Compound  Symmetry  Case  Functional  Computed gap between the highest occupied and lowest unoccupied levels [eV]
stannite Cu2ZnSiTe4  I-42m  Rh on the Cu site, substituted fraction x = 1/10  TM  0.000